Q: What does PBEsol give for Ta₂WCN₂ in Amm2 (biaxially strained by +2.4% in the (100) plane)?
A: The maximum first-shell N–neighbour separation r_max is 2.243 Å and the (100) out-of-plane strain is -0.814 %.

Q: What does PBE give for ZrTi3N4 in C2/m (-1.5% uniaxial strain along [001])?
A: The maximum first-shell N–neighbour separation r_max is 2.230 Å and the average transverse strain is 0.392 %.

Task: estimate the r2SCAN result for ZrTi2N3 in Immm (-2% biaxial strain in the (001) plane).
Answer: maximum first-shell N–neighbour separation r_max 2.233 Å and (001) out-of-plane strain 1.356 %

Q: What does r2SCAN give for Sc₄InN₅ in Immm (biaxially strained by -1.5% in the (001) plane)?
A: The maximum first-shell N–neighbour separation r_max is 2.324 Å and the (001) out-of-plane strain is 0.813 %.

Task: estimate the PBEsol result for Sn2Ge3SiN8 in Cm (+1% biaxial strain in the (001) plane).
Answer: maximum first-shell N–neighbour separation r_max 2.140 Å and (001) out-of-plane strain -0.410 %

Q: What does r2SCAN give for HfZr₂TiN₄ in Pmm2 (biaxially strained by -2% in the (001) plane)?
A: The maximum first-shell N–neighbour separation r_max is 2.311 Å and the (001) out-of-plane strain is 1.108 %.

Task: estimate the PBEsol result for CrWN₂ in Pmm2 (uniaxially strained by -1% along [010]).
Answer: maximum first-shell N–neighbour separation r_max 2.125 Å and average transverse strain 0.203 %

Q: What does PBE give for HfZrN₂ in C2/m (uniaxially strained by +1.5% along [001])?
A: The maximum first-shell N–neighbour separation r_max is 2.334 Å and the average transverse strain is -0.301 %.

Q: What does r2SCAN give for Ti3MoN2 in Imm2 (-1.5% uniaxial strain along [010])?
A: The maximum first-shell N–neighbour separation r_max is 2.105 Å.

Task: estimate the PBEsol result for GaAlN₂ in Cm (biaxially strained by +2% in the (100) plane).
Answer: maximum first-shell N–neighbour separation r_max 1.975 Å and (100) out-of-plane strain -1.461 %

Q: What does r²SCAN+D3(BJ) give for B₂NP in Amm2 (at 2 GPa)?
A: The maximum first-shell N–neighbour separation r_max is 1.583 Å and the relative volume change is -5.728 %.

Q: What does PBE give for GeSi₂N₄ in Imma (biaxially strained by -0.8% in the (001) plane)?
A: The maximum first-shell N–neighbour separation r_max is 2.000 Å and the (001) out-of-plane strain is 0.586 %.

Task: estimate the PBE result for ZrTi₅N₆ in C2/m (uniaxially strained by +1.2% along [100]).
Answer: maximum first-shell N–neighbour separation r_max 2.233 Å and average transverse strain -0.300 %

Task: estimate the PBE result for Sc₃In₂N₅ in C2/m (uniaxially strained by -0.75% along [001]).
Answer: maximum first-shell N–neighbour separation r_max 2.350 Å and average transverse strain 0.153 %

Task: estimate the PBEsol result for Ga3AlN4 in Pm (+1.2% uniaxial strain along [010]).
Answer: maximum first-shell N–neighbour separation r_max 1.963 Å and average transverse strain -0.294 %

Q: What does PBEsol give for Nb₂Ti₂CN₃ in Cmmm (uniaxially strained by -1.5% along [001])?
A: The maximum first-shell N–neighbour separation r_max is 2.233 Å and the average transverse strain is 0.460 %.

Q: What does PBE give for HfSnGeSi₃N₈ in Pm (at 3 GPa)?
A: The maximum first-shell N–neighbour separation r_max is 2.064 Å and the relative volume change is -2.207 %.

Task: estimate the r2SCAN result for Ta₂Nb₃N₅ in C2/m (at 16 GPa).
Answer: maximum first-shell N–neighbour separation r_max 2.299 Å and relative volume change -4.423 %

Q: What does PBEsol give for InAl₃N₄ in Cm (uniaxially strained by +1% along [001])?
A: The maximum first-shell N–neighbour separation r_max is 2.122 Å and the average transverse strain is -0.264 %.

Q: What does PBE+D3(BJ) give for AlB₅N₅P in Cm?
A: The maximum first-shell N–neighbour separation r_max is 1.475 Å.

Q: What does PBE give for Ta₂NbCN₂ in Pm (biaxially strained by -1.5% in the (100) plane)?
A: The maximum first-shell N–neighbour separation r_max is 2.194 Å and the (100) out-of-plane strain is 1.098 %.

Task: estimate the r2SCAN result for YInAlN₃ in Imm2 (at 4 GPa).
Answer: maximum first-shell N–neighbour separation r_max 2.409 Å and relative volume change -2.008 %

Task: estimate the PBE result for NbVN₂ in Pmm2.
Answer: maximum first-shell N–neighbour separation r_max 2.189 Å

Q: What does PBEsol give for Ti₄CN₃ in C2/m (biaxially strained by +2.4% in the (001) plane)?
A: The maximum first-shell N–neighbour separation r_max is 2.180 Å and the (001) out-of-plane strain is -1.190 %.

Q: What does PBE give for Hf2ZrTiN4 in Pmm2 (+1% biaxial strain in the (001) plane)?
A: The maximum first-shell N–neighbour separation r_max is 2.313 Å and the (001) out-of-plane strain is -0.674 %.

Q: What does PBE+D3(BJ) give for AlNbN₂Br₂ in Pm (biaxially strained by -0.5% in the (100) plane)?
A: The maximum first-shell N–neighbour separation r_max is 1.984 Å and the (100) out-of-plane strain is 0.310 %.

Task: estimate the PBEsol result for Sc₅AlN₆ in C2/m (biaxially strained by -1.5% in the (001) plane).
Answer: maximum first-shell N–neighbour separation r_max 2.255 Å and (001) out-of-plane strain 0.968 %

Task: estimate the r2SCAN result for ZrNb₅N₆ in Cmmm (at 12 GPa).
Answer: maximum first-shell N–neighbour separation r_max 2.290 Å and relative volume change -3.615 %

Q: What does rev-vdW-DF2 give for BN in Fmm2 (biaxially strained by -1.2% in the (010) plane)?
A: The maximum first-shell N–neighbour separation r_max is 1.432 Å and the (010) out-of-plane strain is -0.114 %.

Q: What does rev-vdW-DF2 give for Al3B5N8 in Imm2?
A: The maximum first-shell N–neighbour separation r_max is 1.629 Å.

Task: estimate the PBEsol result for Sc7AlN8 in C2/m (+1% uniaxial strain along [010]).
Answer: maximum first-shell N–neighbour separation r_max 2.278 Å and average transverse strain -0.191 %

Task: estimate the PBE result for Ge3Si3N8 in Pm (-1% uniaxial strain along [001]).
Answer: maximum first-shell N–neighbour separation r_max 1.863 Å and average transverse strain 0.285 %